Computed values

At the r2SCAN meta-GGA level, the (101) surface of NiCu4Al5 in P4/mmm (11.6 Å film) shows a mean NN distance of 2.493 Å, a film thickness (nucleus to nucleus) of 10.69 Å and a minimum interatomic distance of 2.419 Å. At the r2SCAN meta-GGA level, the (100) surface of CaIrSn in P4/nmm (11.0 Å film) shows a mean NN distance of 2.727 Å, a film thickness (nucleus to nucleus) of 9.509 Å and a minimum interatomic distance of 2.606 Å. At the r2SCAN meta-GGA level, tetragonal In4RhIr3 (100) in I4/mmm (6.9 Å slab) shows a mean NN distance of 2.728 Å, a film thickness (nucleus to nucleus) of 4.939 Å and a minimum interatomic distance of 2.654 Å. At the HSE06 hybrid DFT level, the (0001) surface of hexagonal LaBr3 in P63/m (15.6 Å film) shows a mean NN distance of 3.023 Å, a film thickness (nucleus to nucleus) of 14.00 Å and a minimum interatomic distance of 2.930 Å. At the GGA-PBEsol level, a (100)-oriented slab of La2MgP2 (ca. 12 Å thick, in the ordered crystal's own setting, outermost La sites occupied by Sc) shows a mean NN distance of 2.640 Å, a height difference Δz between the highest and lowest atoms of 9.151 Å and a first-neighbor distance from a substitutional site to the film's host atoms of 2.595 Å. According to r2SCAN meta-GGA, monoclinic MoTi4 (010) in P2_1/m (6.5 Å slab) has a mean NN distance of 2.604 Å, a film thickness (nucleus to nucleus) of 4.480 Å and a minimum interatomic distance of 2.518 Å. At the r2SCAN meta-GGA level, the (100) surface of Ti5Au2Al in I4/mmm (8.0 Å film) shows a mean NN distance of 2.750 Å, a film thickness (nucleus to nucleus) of 6.042 Å and a minimum interatomic distance of 2.705 Å. At the r2SCAN meta-GGA level, rhombohedral Al2Cu3Co2 (11-20) in R3m (3.9 Å slab) shows a mean NN distance of 2.426 Å, a film thickness (nucleus to nucleus) of 2.938 Å and a minimum interatomic distance of 2.206 Å. According to r2SCAN meta-GGA, the (010) surface of La2NiPtO6 in P21/c (11.3 Å film) has a mean NN distance of 2.062 Å, a film thickness (nucleus to nucleus) of 10.55 Å and a minimum interatomic distance of 1.913 Å. At the r2SCAN meta-GGA level, trigonal InBaTeO6 (11-20) in P312 (10.9 Å slab) shows a mean NN distance of 2.005 Å, a film thickness (nucleus to nucleus) of 10.30 Å and a minimum interatomic distance of 1.821 Å. According to GGA-PBEsol, tetragonal GaNi4Fe3 (100) in I4/mmm (3.5 Å slab) has a mean NN distance of 2.398 Å, a film thickness (nucleus to nucleus) of 2.387 Å and a minimum interatomic distance of 2.376 Å. According to r2SCAN meta-GGA, rhombohedral Ni2Co2Fe (10-11) in R-3m (8.5 Å slab) has a mean NN distance of 2.417 Å, a film thickness (nucleus to nucleus) of 7.825 Å and a minimum interatomic distance of 2.378 Å. At the r2SCAN meta-GGA level, tetragonal Au8Pd (110) in I4/mmm (12.2 Å slab) shows a mean NN distance of 2.854 Å, a film thickness (nucleus to nucleus) of 10.14 Å and a minimum interatomic distance of 2.844 Å. According to r2SCAN meta-GGA, cubic Ba2As (110) in Fm-3m (13.6 Å slab) has a mean NN distance of 3.349 Å, a film thickness (nucleus to nucleus) of 11.18 Å and a minimum interatomic distance of 3.330 Å. At the r2SCAN meta-GGA level, orthorhombic Al2CuPd2Y3Mg (110) in Amm2 (3.8 Å slab) shows a mean NN distance of 2.604 Å, a film thickness (nucleus to nucleus) of 3.590 Å and a minimum interatomic distance of 2.497 Å. According to r2SCAN meta-GGA, rhombohedral Pb3Ba (0001) in R-3m (5.7 Å slab) has a mean NN distance of 3.331 Å, a film thickness (nucleus to nucleus) of 3.324 Å and a minimum interatomic distance of 3.198 Å.